First-principles data

Compound  System  Method  Remark  Result
Ge(111) with one H bonded to every outermost Ge atom  etch step (*Ge)GeH2F + H(g) → *Ge• + GeH3F(g) (H• breaking the last Ge-Ge back bond), 1.25 nm² surface cell  transition-state theory on r²SCAN+rVV10  this method missed its lab check on barriers; semilocal DFT tends to lower or remove radicals' barriers  log10 of the rate of passing over the activation barrier in s⁻¹ per available site, gas reactant at 1 Torr, 25 °C 4.8; log10 of the rate of passing over the activation barrier in s⁻¹ per available site, gas reactant at 1 Torr, 250 °C 5.0; log10 of the rate of passing over the activation barrier in s⁻¹ per available site, gas reactant at 1 Torr, 600 °C 5.1
α-cristobalite SiO2(101) with 2.4 OSiMe3 and 2.4 OH per nm²  reaction O-H* + InMe3 → O-InMe2* + CH4 (first ligand exchange), 1.63 nm² cell  transition-state theory on RPBE//r²SCAN+rVV10  r2SCAN+rVV10 missed its lab check on barriers  log10 of the pseudo-first-order rate constant (s⁻¹) for reaction of a free site with the gas at 1 Torr and 100 °C -27.3; log10 of the pseudo-first-order rate constant (s⁻¹) for reaction of a free site with the gas at 1 Torr and 200 °C -21.7; log10 of the pseudo-first-order rate constant (s⁻¹) for reaction of a free site with the gas at 1 Torr and 300 °C -18.1; log10 of the pseudo-first-order rate constant (s⁻¹) for reaction of a free site with the gas at 1 Torr and 400 °C -15.5
chlorine-terminated silicon (111) with one Si-Cl bond per top-layer atom  etch step (*Si)3SiCl + H2O(g) → (*Si)2SiCl(OH) + *SiH (H2O breaking the Si-Si back bond), 1.15 nm² surface cell  transition-state theory on r²SCAN+rVV10  this method missed its lab check on barriers  log₁₀[r(1 Torr, 25 °C)/s⁻¹] for reaction from the gas phase (r per free site) -31.8; log₁₀[r(1 Torr, 250 °C)/s⁻¹] for reaction from the gas phase (r per free site) -17.2; log₁₀[r(1 Torr, 600 °C)/s⁻¹] for reaction from the gas phase (r per free site) -9.3; decadic logarithm of the barrier-crossing rate constant in s⁻¹ from the adsorbed state at 25 °C -25.8